Calculated properties

According to PBEsol, Mg2NiAg (space group P4/mmm) has an orientationally averaged ρλ figure of merit of 8.679 10⁻¹⁶ Ω m², a ρλ perpendicular to the c-axis of 8.438 10⁻¹⁶ Ω m², a ρ × λ parallel to the c axis of 9.206 10⁻¹⁶ Ω m², a Poisson's ratio (Voigt–Reuss–Hill average) of 0.322, an isotropic aggregate V_P of 4.733 km/s and a speed of sound (shear waves, polycrystal) of 2.428 km/s.

According to PBEsol, tetragonal SrLaYAg (space group P4mm, No. 99) has an orientationally averaged ρλ figure of merit of 20.63 10⁻¹⁶ Ω m², a ρλ perpendicular to the c-axis of 19.61 10⁻¹⁶ Ω m², a ρ × λ parallel to the c axis of 23.02 10⁻¹⁶ Ω m², a Poisson's ratio (Voigt–Reuss–Hill average) of 0.273, an isotropic aggregate V_P of 3.103 km/s and a speed of sound (shear waves, polycrystal) of 1.733 km/s.

According to PBEsol, cubic HfPdAuGa (space group F-43m, No. 216) has an orientationally averaged ρλ figure of merit of 12.22 10⁻¹⁶ Ω m².

At the PBEsol level, cubic SrCa3Ag (space group Pm-3m, No. 221) shows an orientationally averaged ρλ figure of merit of 27.42 10⁻¹⁶ Ω m², a Poisson's ratio (Voigt–Reuss–Hill average) of 0.287, an isotropic aggregate V_P of 3.700 km/s, a speed of sound (shear waves, polycrystal) of 2.023 km/s and a θ_D from elastic constants of 197.1 K.